Calculated properties

grain boundary diffusion of Zr along the Σ5 (310)[001] symmetric tilt grain boundary in fcc Cu by r2SCAN (remark: this method missed its lab check; may depend on the cell's width) -> activation energy including any defect formation (along [001]) 2.22 eV, activation energy in the easiest direction minus the bulk's 0.67 eV, activation energy in the easiest direction minus the bulk's, plus the segregation energy -1.04 eV
S diffusion in bulk hcp Ru by RPBE (remark: the same calculation in r2SCAN missed its lab check) -> activation energy including any defect formation 2.76 eV
grain-boundary diffusion of Be along the Σ11 (113)[1-10] symmetric tilt boundary of fcc Rh by r2SCAN (remark: this method missed its lab check) -> activation energy including any defect formation (along [1-10]) 2.43 eV, activation energy including any defect formation (along [33-2]) 2.79 eV, activation energy in the easiest direction minus the bulk's -0.58 eV, activation energy in the easiest direction minus the bulk's, plus the segregation energy -0.79 eV
Cu diffusion along the Σ5 (310)[001] symmetric tilt grain boundary in fcc Ir by r2SCAN (remark: this method missed its lab check) -> activation energy including any defect formation (along [001]) 2.33 eV, activation energy including any defect formation (along [1-30]) 2.27 eV, activation energy in the easiest direction minus the bulk's -1.75 eV, activation energy in the easiest direction minus the bulk's, plus the segregation energy -2.00 eV